According to HSE06+D3, BiK4Li2Sb in Pmma has a calculated E_gap of 1.34 eV.
According to r2SCAN+rVV10, SnS2 in P42/nmc has a net magnetization of 0.00 μ_B/atom.
At the DFT-HSE06 level, AlGaS3 in P-3m1 shows a calculated minimum vertical gap between the valence and conduction bands of 2.75 eV.
At the HSE06+D3 level, AsCdNTh in R-3m shows an average volume per atom of 19.9 Å^3/atom.
At the DFT-PBE level, a (0 0 1)-oriented BiLaZr surface in P4/nmm shows a surface energy of 0.56 J m⁻².
At the DFT-r2SCAN level, Na4O7V2 in C2 shows an average volume per atom of 15.1 Å^3/atom.
According to VASP (PBEsol), MgTe with 17% ZnTe, doped with 10^15.8 cm⁻³ N, grown at 700 °C with anion share 0.7 and 10^0 bar of hydrogen, annealed at 600 °C (remark: an upper limit) has a decimal logarithm of the compensation charge density in cm⁻³ of 12.
According to r2SCAN+rVV10, Cd3Cl8Mg in P-3m1 has a formation energy of -1.62 eV atom⁻¹.
At the VASP (PBEsol) with Borisov's relation level, Zr-doped Cu (0.14% Zr, grain size d = 120 nm, Σ5(310) GBs) shows a solute retained in the grain interiors of 0.046 at% and a seg. energy of -1.75 eV.
At the DFT-r2SCAN level, Hf3In2N2 in R-3m shows a formation energy of -1.11 eV atom⁻¹.
At the DFT code (PBE-D4) level, ATS-type SiO2 with 0 S bridges shows a zero-frequency dielectric constant of 3.16, an E_b(H2O) of 28.3 kJ/mol and a density of 1.69 g/cm³.
According to our DFT code (PBE, five facets), YZn (B2) with the Zn-richness parameter set to 0.8 has a fractional area of exposed {100} planes of 14.7 %, a Φ_avg of 3.32 eV and an average surface stress τ_avg of 0.856 N/m.
At the DFT-HSE06 level, Cs2F6Pd in Fm-3m shows a calculated E_gap of 4.51 eV.
At the VASP (PBEsol) level, GaP with 30% GaAs, doped with 10^19 cm⁻³ Zn, grown at 1000 °C with anion share 0.8 shows a base-10 logarithm of the hole concentration per cm³ of 19.00, a log₁₀ solid solubility (cm⁻³) of 20.48 and a dopant supersaturation of -0.722 eV.
At the r2SCAN+rVV10 level, rock-salt ScP in Fm-3m shows a density of 3.38 g/cm³, an E_hull (compound itself excluded from the hull) of -273 meV/atom, a cohesive energy of 5.59 eV atom⁻¹ and a DOS(E_F) of 0.10 per eV per atom. As measured, it has a density of 3.364 g/cm³ (X-ray) and a cohesive energy of 1062 kJ/mol, or 5.503 eV per atom (heats of formation).
According to DFT-HSE06, Cu3LuS3 in R-3 has a calculated E_gap of 2.49 eV. In the lab, Cu3LuS3 (trigonal, P-3) shows a band gap of 1.5 eV (thermal gap from conductivity).